Compound & System & Method & Remark & in-plane optical dielectric constant (perpendicular to c) & ion-clamped dielectric constant parallel to c \\
\hline
gadolinium-doped wurtzite GaN (16.7% of cation sites) & (0001) film at +3% biaxial strain, one quasi-random Ga40Gd8N48 cell & PBEsol & the same calculation in r2SCAN+rVV10 missed its lab check & 6.67 & 6.68 \\
indium-doped wurtzite AlN (4.17% of cation sites) & stress-free, one quasi-random Al46In2N48 cell & r2SCAN & the same calculation in r2SCAN+rVV10 missed its lab check & 4.27 & 4.46 \\
gadolinium-doped wurtzite GaN (33.3% of cation sites) & (0001) film at -3% biaxial strain, one quasi-random Ga32Gd16N48 cell & r2SCAN & the same calculation in r2SCAN+rVV10 missed its lab check & 6.20 & 6.31 \\
Hf-doped wurtzite Al₀.₇₅Sc₀.₂₅N with Hf on 6.25% of cation sites and charge-compensating vacancies on 2.08% of cation sites & (0001) film at +1% biaxial strain, one quasi-random Al32Sc12Hf3N48 cell & PBEsol & the same calculation in r2SCAN+rVV10 missed its lab check & 5.45 & 5.87 \\